First-principles data

monoclinic HfO2 (P21/c), Ag on Hf's site, charge 0, spin 1/2, about C1 symmetry, nucleus: O with 1 Ag at 1.97 Å and 2 Hf at 2.09 to 2.12 Å, 2.76 Å from the atom with the most spin
functional: HSE06
¹⁷O Fermi contact term: -6.66 MHz
anisotropic part b of the ¹⁷O hyperfine interaction (A∥ = a_iso + 2b): -3.90 MHz
CQ(¹⁷O): -7.12 MHz
quadrupole asymmetry parameter: 0.41
spin-up minus spin-down electron count in the atom's Voronoi cell: 0.021 electrons
integrated s spin density inside the atomic PAW sphere: 0.001 electrons

the reaction Ru(Me-amd)2(CO)2* → Ru(Me-amd)2(CO)* + CO* on Ru(0001) precovered with 5.0 CH3 per nm², 1.59 nm² cell, Me-amd: N,N'-dimethylacetamidinate
functional: RPBE//rev-vdW-DF2
remark: the reactant is unbound in this method, so this means little
energy barrier for the surface reaction from the adsorbed initial state: 0.51 eV

PF2(a) → PF(a) + F(a) on the Rh(100) facet
functional: r2SCAN+rVV10//rev-vdW-DF2
remark: not checked against measurements
reaction energy with each species adsorbed separately: -0.77 eV

zinc-blende GaAs, complex formed by a gallium antisite on the arsenic site and a silicon atom occupying an arsenic lattice site, charge 0, spin 1/2, about C1 symmetry, nucleus: Ga with 3 As at 2.42 to 2.49 Å and 1 Ga at 2.50 Å, 2.5 Å from the atom with the most spin
functional: DD-PBE0 on HSE06 geometries
remark: sensitive to the k-mesh
spin-up minus spin-down electron count in the atom's Voronoi cell: 0.088 electrons

amorphous 4:1:1 indium-gallium-zinc oxide, O atom (bonded to 3 In at 2.06 to 2.14 Å), defect-free, quenched sample 6
functional: HSE06 on r2SCAN geometries
remark: such values missed their lab check; a learned potential made the glass
oxygen-17 quadrupolar coupling C_Q: 4.26 MHz

alpha-Al2O3 (R-3c), Ag on Al's site, net spin 0 μB at charge +2 and 1 μB at charge +1
functional: HSE06
remark: such energies were too low in their lab check
vertical emission energy for radiative electron capture at charge state +2: 6.24 eV
E_opt (vertical), hole photoionization to the valence band from charge +2: 1.87 eV

gallium zinc oxide (amorphous, 1 Ga per 1 Zn), O atom (bonded to 3 Ga at 1.84 to 1.91 Å), defect-free, quenched sample 3
functional: HSE06 on r2SCAN geometries
remark: such values missed their lab check; a learned potential made the glass
oxygen-17 quadrupolar coupling C_Q: 5.78 MHz

Sn–O bond cleavage in Sn(OH)3-OSn(OH)3 (SnO2 cluster model) by HO2⁻ in aqueous solution with the anion's O–O bond left intact, 3 further explicit waters, etchant at 1 mol/L, a path on which the metal first binds the new group
functional: LC-ωPBE-D3(BJ)/SMD//B3LYP-D4
remark: this method missed its lab check; in ωB97M-V/SMD it lies below a neighboring minimum, so is no barrier from that side; includes the metal's uptake of water; the metal may hold too few waters; forms with a further bridge, which can be much lower, were left out
relative free energy of the second transition structure (H transfer) at 25 °C, with the sum of the isolated reactants set to zero: -145.4 kJ/mol

interstitial hydrogen near the interfaces of Si3N4 with the two polar faces of GaN, 2.5 Å into the GaN from interface 2, the N face, (000-1), of GaN against Si3N4, bonded to 1 N at charge +1, bonded to 2 Ga at charge -1
functional: TASK
remark: one site in one model; one charge is only metastable; the H stays a proton, with its electrons on the stack's own atoms; the same calculation in HSE06 missed its lab check
Et − Ev (+1/0), GaN: 3.15 eV

amorphous SiO2 with 4.1 OH/nm², band of the umbrella of CH3 bonded to N (one mode per cell) at the reacting site after the step O-H* + (O)2Hf(NEtMe)2* → (O)3Hf(NEtMe)* + HNEtMe (earlier: Hf(NEtMe)4 binds at O-H and loses NEtMe as HNEtMe, then the grafted group loses NEtMe as HNEtMe to another O-H), 1.5 nm² cell
functional: rev-vdW-DF2
remark: not checked against measurements; one small patch, and a learned potential made the glass; the product may have lower forms
infrared band strength per cell for out-of-plane polarisation: 2.2 km/mol

gaseous Sn(vinyl)2, name: divinyltin
functional: binary-encounter-Bethe (BEB) theory on Hartree-Fock orbitals with an ωB97M-V threshold
remark: this method missed its lab check
maximum of the total ionization cross section σ_ion(E) for electron collisions: 14.4 Å²

ferroelectric o-phase (Pca21) ZrO2 (001) layer between two grounded Mo (110) contacts, 8 cation planes thick, bcc Mo strained to fit the film, abrupt single-domain model, polarization counted from cubic fluorite, with 1/2 O removed and 1/2 N added for each outermost cation at its top interface, polarized away from the top interface
functional: LDA on r2SCAN+rVV10 geometries
remark: not checked against measurements
n-type Schottky barrier shift at the top interface with respect to the stoichiometric case: -0.12 eV

the aqueous cleavage of the Ge-O bond of Ge(OH)3-OSiH3 (a cluster model of SiGe's oxide) by HF2⁻, 6 further explicit waters, etchant at 1 mol/L, associative path
functional: ωB97M-V/C-PCM//B3LYP-D4
remark: this method missed its lab check
relative Gibbs energy of the pre-reactive complex (25 °C, separated reactants as zero): 14.5 kJ/mol
ΔG_TS1 relative to the sum of the isolated reactants (Ge–F bond making, T = 25 °C): 24.2 kJ/mol
ΔG(INT) vs. separated reactants (adduct, 25 °C): 12.9 kJ/mol
ΔG‡ of the second TS (Ge–O scission with H transfer, 25 °C) measured from the separated reactants: 32.6 kJ/mol
relative free energy of the product complex (PC) at 25 °C, with the sum of the isolated reactants set to zero: -4.5 kJ/mol

amorphous Ga-Zn oxide (Ga:Zn = 5:1), O atom (bonded to 3 Ga and 1 Zn; 2.72 Å from the defect) at an O vacancy holding one H (charge -1; as H on metal; the missing O was bonded to 3 Ga; nearest metals Ga at 1.6 Å, Ga at 1.7 Å, Ga at 2.2 Å, Ga at 3.2 Å and Ga at 3.3 Å)
functional: HSE06 on r2SCAN geometries
remark: such values missed their lab check; a learned potential made the glass; metals trap two of the electrons
oxygen-17 quadrupolar coupling C_Q: 3.64 MHz

HfO2/SiO2/strained-Si0.75Ge0.25(001) stack (Si in-plane lattice parameter), Si atom (bonded to 1 O at 1.66 Å, 2 Ge at 2.35 to 2.36 Å and 1 Si at 2.42 Å; bonded to the added O; 0.7 Å into the Si0.75Ge0.25 from the Si0.75Ge0.25/SiO2 interface at the channel's lower face) at a Si dangling bond (backed by two Ge and one Si) with added OH (charge 0; 0.3 Å into the amorphous SiO2 from the Si0.75Ge0.25/SiO2 interface at the channel's lower face) in a stack
functional: r2SCAN ΔSCF on HSE06 geometries
remark: atoms' shifts narrowly missed their lab check; one small model of the interface; the alloy is an ordered stand-in; the frozen core made Si's shifts 12% too large in test molecules
Si 2p binding energy minus its average over interior sites of the Si0.75Ge0.25 without the defect: 0.81 eV

amorphous 2:3:1 indium-gallium-zinc oxide, O atom (bonded to 1 In and 2 Ga; 3.80 Å from the defect) at interstitial H (charge -1; as H on metal; nearest metals In at 1.9 Å, In at 2.0 Å, Ga at 2.7 Å, In at 3.1 Å and Zn at 3.2 Å)
functional: r2SCAN
remark: such values missed their lab check; a learned potential made the glass; usually not the lowest form at this charge; includes a lasting rearrangement of the glass
oxygen-17 quadrupolar coupling C_Q: 5.10 MHz
η (EFG): 0.42

bare Pnma-NiSi(010) (shortest cell edge along b), C atom (bonded to H and 2 C, and to Si of the surface) of intact adsorbed pyrrole, coverage 0.89 per nm²
functional: r2SCAN on r2SCAN+rVV10 geometries
remark: the thin slab distorts; the surface is metastable, as it has a lower form
Bader charge on C in the ground state: -0.54 e
final-state partial charge on C from Bader analysis, including the charge of the core hole: -1.19 e
gain in QTAIM electron population of the adsorbate due to the core hole (exaggerates the charge transfer): 0.63

reaction Hf(MeCp)(CH3)* → Hf(CH3)* + (MeCp)* on Si-terminated HfSi(210) (axes b < c < a)
functional: RPBE//rev-vdW-DF2
remark: this method puts whole depositions too far uphill
reaction energy with each species adsorbed separately: 1.61 eV

TiSi2 (Cmcm), boron trapped by the titanium vacancy, B next to 3 Si and 3 Ti, host Si displaced off the lattice sites
functional: r2SCAN
shortest B-Si interatomic distance: 2.01 Å
shortest B-Ti interatomic distance: 2.42 Å
d(B–V_Si) with the vacancy at the nearest ideal Si site: 0.44 Å
distance from B to the nearest Ti vacancy: 2.9 Å

a-InGaZnO4 with interstitial Cl, at a site where it rests at charge -1 as a chloride ion, with Cl bonded to Zn at 2.39 Å, Ga at 2.57 Å, In at 2.57 Å, Fermi level at the conduction band minimum, against ½Cl2
functional: HSE06
remark: a learned potential made the glass; not checked against measurements; one site in one model
formation energy in charge state -1: 0.24 eV

amorphous Al2O3/amorphous InGa3Zn2O8 heterostructure, Zn atom (bonded to 5 O at 1.99 to 2.19 Å; 1.2 Å from the defect's centre; 0.9 Å into the amorphous InGa3Zn2O8 from the interface) at a Ga vacancy with added H (charge 0; 1.5 Å into the amorphous InGa3Zn2O8 from the interface) in a stack
functional: PBEsol ΔSCF on HSE06 geometries
remark: atoms' shifts narrowly missed their lab check; one small model of the interface; includes a wider rearrangement of the stack; atoms move off their sites
Zn 2p chemical shift relative to the same atom in the absence of the defect: -0.27 eV
initial-state component of the Zn 2p CLS vs. the same atom in the defect-free cell: -0.46 eV
final-state (screening) contribution to the Zn 2p binding energy shift relative to the same atom in the defect-free structure: 0.19 eV

O-vacancy defect near the interface between SiO2 and GaN(1-100), 0.7 Å into the amorphous SiO2 from interface 1, total charge 0, reaction: the O vacancy + H2 → 2 H on its cations
functional: HISS
remark: one path at one site in one model; an end point may not be fully relaxed; the path dips below its start; not checked against measurements
forward barrier height: 1.86 eV

alpha-GaN, platinum atom occupying a gallium lattice site, charge +1, spin 1, about Cs symmetry, nucleus: Ga with 4 N at 1.93 to 1.99 Å, 3.24 Å from the atom with the most spin, mean of 2 alike
functional: HSE06
remark: the ground state is unsure; the isotropic part lacks core polarization
⁶⁹Ga A-tensor eigenvalue of least magnitude: 9.51 MHz
⁶⁹Ga A-tensor eigenvalue of intermediate magnitude: 10.1 MHz
⁶⁹Ga principal hyperfine coupling constant (largest in magnitude): 15.7 MHz

fully strained Al0.25Ga0.75N on (0001) GaN, Ga atom (bonded to 3 N at 1.88 Å; 2.0 Å from the defect's centre; 6.0 Å into the GaN from the interface at the N face (000-1) of GaN) at interstitial H (charge +1; 5.0 Å into the GaN from the interface at the Ga face (0001) of GaN) in a stack
functional: HSE06 ΔSCF
remark: atoms' shifts narrowly missed their lab check; one small model of the interface; the alloy is an ordered stand-in
Ga 2p binding energy minus its average over interior sites of the GaN without the defect: 1.15 eV